1. LiTl2RhCl6 in P-3m1, #164: r²SCAN+rVV10 mean Bader charge (Li) 0.90 e, mean Bader charge (Tl) 0.79 e, mean Bader charge (Rh) 0.98 e, mean Bader charge (Cl) -0.58 e
2. Sc5Mg2Co2 in Cmce, #64: r2SCAN mean Bader charge (Sc) 1.18 e, mean Bader charge (Mg) -0.75 e, mean Bader charge (Co) -2.20 e
3. Ni4ZnAl5 in P4/mmm, #123: r2SCAN mean Bader charge (Ni) -1.95 e, mean Bader charge (Zn) -0.82 e, mean Bader charge (Al) 1.72 e
4. TiAgAu4 in Pmmm, #47: r2SCAN mean Bader charge (Ti) 1.51 e, mean Bader charge (Ag) 0.24 e, mean Bader charge (Au) -0.44 e
5. hexagonal Ni3Sn: r2SCAN mean Bader charge (Ni) -0.18 e, mean Bader charge (Sn) 0.54 e
6. Pr6Fe13Ag in I4/mcm: r2SCAN mean Bader charge (Pr) 0.97 e, mean Bader charge (Fe) -0.32 e, mean Bader charge (Ag) -1.68 e
7. Fe2Cr(PO4)3 in R-3c: r²SCAN+U mean Bader charge (Fe) 2.04 e, mean Bader charge (Cr) 2.00 e, mean Bader charge (P) 3.90 e, mean Bader charge (O) -1.48 e
8. Ag6SiO4(SO4) in I41/amd, #141: r2SCAN mean Bader charge (Ag) 0.64 e, mean Bader charge (Si) 3.29 e, mean Bader charge (S) 4.04 e, mean Bader charge (O) -1.39 e
9. Hf5GaSn3 in P63/mcm, #193: r2SCAN mean Bader charge (Hf) 1.14 e, mean Bader charge (Ga) -1.26 e, mean Bader charge (Sn) -1.48 e
10. Ba4Zn6F19 in I23, #197: r2SCAN mean Bader charge (Ba) 1.74 e, mean Bader charge (Zn) 1.44 e, mean Bader charge (F) -0.82 e
11. BaPdAl in Pbcm: r2SCAN mean Bader charge (Ba) 1.05 e, mean Bader charge (Pd) -1.99 e, mean Bader charge (Al) 0.93 e
12. Cd5Mn3Cl16 in Cm, #8: r²SCAN+U+rVV10 mean Bader charge (Cd) 1.22 e, mean Bader charge (Mn) 1.46 e, mean Bader charge (Cl) -0.66 e
13. TaMoSe4 in P-6m2: r²SCAN+rVV10 mean Bader charge (Ta) 1.61 e, mean Bader charge (Mo) 1.09 e, mean Bader charge (Se) -0.68 e
14. LiLa4NiO8 in Cmmm, #65: r²SCAN+U mean Bader charge (Li) 0.89 e, mean Bader charge (La) 2.11 e, mean Bader charge (Ni) 1.38 e, mean Bader charge (O) -1.34 e
15. GdB12 in Fm-3m: r2SCAN mean Bader charge (Gd) 1.73 e, mean Bader charge (B) -0.14 e
16. Na6BiF12 in P-1: r2SCAN mean Bader charge (Na) 0.90 e, mean Bader charge (Bi) 3.01 e, mean Bader charge (F) -0.70 e
17. CsTlPbBr6 in P312: r²SCAN+rVV10 mean Bader charge (Cs) 0.87 e, mean Bader charge (Tl) 1.18 e, mean Bader charge (Pb) 1.21 e, mean Bader charge (Br) -0.54 e
18. Mg2PdZn3 in R-3m: r2SCAN mean Bader charge (Mg) 1.55 e, mean Bader charge (Pd) -1.63 e, mean Bader charge (Zn) -0.49 e
19. Tl2CeSb2Se6 in C2/m, #12: r²SCAN+rVV10 mean Bader charge (Tl) 0.57 e, mean Bader charge (Ce) 1.81 e, mean Bader charge (Sb) 1.06 e, mean Bader charge (Se) -0.85 e
20. Mn2NiSb6 in P-31m, #162: r2SCAN mean Bader charge (Mn) 0.49 e, mean Bader charge (Ni) -0.16 e, mean Bader charge (Sb) -0.14 e
21. Cs6AlSb3 in P21/m, #11: r²SCAN+rVV10 mean Bader charge (Cs) 0.67 e, mean Bader charge (Al) 1.44 e, mean Bader charge (Sb) -1.82 e
22. HfNbSn4 in I4/mcm, #140: r2SCAN mean Bader charge (Hf) 1.23 e, mean Bader charge (Nb) 0.48 e, mean Bader charge (Sn) -0.43 e
23. Cr2Co3Ir3 in Pm, #6: r2SCAN mean Bader charge (Cr) 0.97 e, mean Bader charge (Co) 0.19 e, mean Bader charge (Ir) -0.83 e
24. alluaudite Na2Fe3(PO4)3: r²SCAN+U mean Bader charge (Na) 0.90 e, mean Bader charge (Fe) 1.72 e, mean Bader charge (P) 3.88 e, mean Bader charge (O) -1.55 e